First-principles data

At the r²SCAN level, CaCu₃Ga₂Sb₂O₁₂ in Pn3̄, #201 shows a Pugh's ductility index (B/G) of 1.95, a longitudinal sound velocity of 7.37 km s⁻¹, a transverse sound velocity of 4.06 km s⁻¹, a Debye-averaged speed of sound of 4.53 km s⁻¹, a Θ_D of 618 K and a minimum lattice thermal conductivity κ_min of 1.8 W/(m·K). At the r²SCAN level, Sr₂Ag₄In₅ in Immm, #71 (remark: metallic, and in good metals electrons carry most of the heat) shows a Pugh's ductility index (B/G) of 2.51, a longitudinal sound velocity of 3.26 km s⁻¹, a transverse sound velocity of 1.66 km s⁻¹, a Debye-averaged speed of sound of 1.86 km s⁻¹, a Θ_D of 191 K and a minimum lattice thermal conductivity κ_min of 0.44 W/(m·K).